PBE predicts that Sc2Nb2AuAg (P1, #1) (P1 ordered phase) has an energy of formation of -0.11 eV/atom.
LDA predicts that Ir4GeSi3 (R3, #146) has an energy of formation of -0.50 eV/atom.